Computed values

Q: What does DFT (PBEsol) give for lithium magnesium zinc nitride (Li2MgZnN2) (R3m)?
A: The stiffness matrix element C13 is 64.45 GPa, the stiffness matrix element C33 is 204.0 GPa, the stiffness matrix element C44 is 103.5 GPa, the ν_VRH is 0.192, the speed of sound (longitudinal, polycrystalline) is 7.862 km/s and the transverse acoustic velocity vT in polycrystalline form is 4.852 km/s.

Task: estimate the DFT (PBEsol) result for potassium yttrium thallium iodide (K2YTlI6) (R3).
Answer: stiffness matrix element C13 10.45 GPa, stiffness matrix element C33 12.10 GPa, stiffness matrix element C44 5.49 GPa, ν_VRH 0.371, speed of sound (longitudinal, polycrystalline) 2.037 km/s and transverse acoustic velocity vT in polycrystalline form 0.923 km/s

Task: estimate the DFT (PBEsol) result for intermetallic Fe7Ni (R-3m).
Answer: stiffness matrix element C13 97.58 GPa, stiffness matrix element C33 347.9 GPa, stiffness matrix element C44 81.59 GPa, largest atomic spin magnetic moment 2.522 μB, ν_VRH 0.282 and speed of sound (longitudinal, polycrystalline) 5.943 km/s

Task: estimate the DFT (PBEsol) result for Cs2HgSiSe4 (I-42m).
Answer: stiffness matrix element C13 7.35 GPa, stiffness matrix element C33 77.40 GPa, stiffness matrix element C44 4.82 GPa, ν_VRH 0.325, speed of sound (longitudinal, polycrystalline) 2.469 km/s and transverse acoustic velocity vT in polycrystalline form 1.257 km/s

Task: estimate the DFT (PBEsol) result for magnesium zinc oxide (Mg5Zn2O7) (I4/mmm).
Answer: stiffness matrix element C13 110.1 GPa, stiffness matrix element C33 288.1 GPa, stiffness matrix element C44 124.6 GPa, ν_VRH 0.235, speed of sound (longitudinal, polycrystalline) 8.276 km/s and transverse acoustic velocity vT in polycrystalline form 4.872 km/s

Q: What does DFT (PBEsol) give for Ca1 Ge1 Te2 (R-3m)?
A: The stiffness matrix element C13 is 34.95 GPa, the stiffness matrix element C33 is 77.47 GPa, the stiffness matrix element C44 is 43.19 GPa, the ν_VRH is 0.238, the speed of sound (longitudinal, polycrystalline) is 4.029 km/s and the transverse acoustic velocity vT in polycrystalline form is 2.361 km/s.

Q: What does DFT (PBEsol) give for aluminium monoxycarbide (P-4m2)?
A: The stiffness matrix element C13 is 123.5 GPa, the stiffness matrix element C33 is 161.6 GPa, the stiffness matrix element C44 is 133.0 GPa, the ν_VRH is 0.253, the speed of sound (longitudinal, polycrystalline) is 9.549 km/s and the transverse acoustic velocity vT in polycrystalline form is 5.488 km/s.

Task: estimate the DFT (PBEsol) result for tristrontium diarsenide (P-3m1).
Answer: stiffness matrix element C13 29.57 GPa, stiffness matrix element C33 33.81 GPa, stiffness matrix element C44 28.81 GPa, ν_VRH 0.293, speed of sound (longitudinal, polycrystalline) 3.694 km/s and transverse acoustic velocity vT in polycrystalline form 2.000 km/s

Task: estimate the DFT (PBEsol) result for magnesium cadmium zinc telluride (MgCdZn2Te4) (R3m).
Answer: stiffness matrix element C13 28.01 GPa, stiffness matrix element C33 79.30 GPa, stiffness matrix element C44 13.76 GPa, ν_VRH 0.329, speed of sound (longitudinal, polycrystalline) 3.530 km/s and transverse acoustic velocity vT in polycrystalline form 1.781 km/s

Task: estimate the DFT (PBEsol) result for B4 In1 P4 Sb1 (I-4).
Answer: stiffness matrix element C13 80.47 GPa, stiffness matrix element C33 229.9 GPa, stiffness matrix element C44 118.8 GPa, ν_VRH 0.196, theoretical Vickers hardness (Hv, empirical model) 14.63 GPa and speed of sound (longitudinal, polycrystalline) 7.522 km/s

Task: estimate the DFT (PBEsol) result for K2BaSrSb2 (P-4m2).
Answer: stiffness matrix element C13 13.05 GPa, stiffness matrix element C33 38.77 GPa, stiffness matrix element C44 9.08 GPa, ν_VRH 0.291, speed of sound (longitudinal, polycrystalline) 3.189 km/s and transverse acoustic velocity vT in polycrystalline form 1.730 km/s

Task: estimate the DFT (PBEsol) result for intermetallic Nb2PtNi (I4/mmm).
Answer: stiffness matrix element C13 173.2 GPa, stiffness matrix element C33 384.0 GPa, stiffness matrix element C44 139.4 GPa, intraband plasma frequency ωp (isotropic average) 6.420 eV, ħω_p,ab 6.533 eV and Drude plasma energy ħω_p along the c axis 6.186 eV